LDA run on ScCu2GaO4 [P312] finished: computed VBM–CBM gap = 1.64 eV
HSE06 run on CuGaO2 [P3m1, No. 156] finished: highest spin moment of any atom = 0.106 Bohr magnetons
PET-OMat-S+D3(BJ) (machine-learned potential) run on In4Se3S [P3m1], P3m1 order with 0% unlike pairs finished: ΔE_f = -0.51 eV per atom
PBE+D3(BJ) run on PbSb2O6-type SrSb2O6 [P-31m], -3% uniaxial strain along [0001] finished: energy difference ΔE with respect to the unstrained lattice = 3.217 meV per atom, uniaxial stress σ (positive in tension) = -2.220 GPa